## Mo2Sc2BC2 (P1)
PET-OMAD-S (machine-learned potential) results
bulk modulus B: 149 GPa

## NaK2I3 (Immm), (100)-oriented surface, film thickness 7.2 Å
HSE results
calculated Eg^dir: 3.973 eV

## Ga5Al7 (C2/m)
r²SCAN results
atomic volume: 17 Å3/atom

## AgGaP2Se6 (P-31c), sheet, 2 layers
HSE06+D3 results
calculated band gap: 1.7 eV
experiment: bulk AgGaP2Se6 (β, trigonal): band gap = 1.91 eV

## Au5Sn (R32)
optB88-vdW results
DOS within ~0.4 eV of EF: 0.268 states/eV per atom

## ordered Cd0.5Hg0.5S (R-3m)
r²SCAN results
unit cell dimension a: 4.107 Å
unit-cell parameter c: 21.79 Å
mass per unit volume: 5.902 g/cm^3
average nearest-neighbor distance: 2.415 Å
shortest interatomic contact: 2.316 Å

## Sn2AgAs3 (Cc), S_As (site 1 of 3), sublattice concentration 1/18
HSE results
remark: doubtful: it includes the strain energy of another functional's geometry
substitution energy E_sub: 0.3 eV

## AlY4Cl5 (C2/m), (010)-oriented surface, film thickness 7.5 Å
HISS results
calculated Eg^dir: 0.389 eV

## Fe5As4 (Imm2)
HSE results
magnetic moment per atom: 1.5 μB per atom

## MoNb6 (C2/m), (100)-oriented surface, film thickness 10.2 Å
HSE results
remark: doubtful: it includes the strain energy of another functional's geometry
surface energy σ: 2.5 J/m²

## InLaTlRbO4 (P2/m)
HSE results
atomic volume: 18 Å3/atom

## Fe4Ni3 (P-1), neutral Fe vacancy (site 1 of 5), 28-atom cell
r2SCAN+rVV10 results
DOS within ~0.4 eV of EF: 0.670 states/eV per atom
near-EF spin polarization: -58.57 %
net spin magnetisation per cell: 51.62 Bohr magnetons
maximum atom-resolved spin moment: 3.035 Bohr magnetons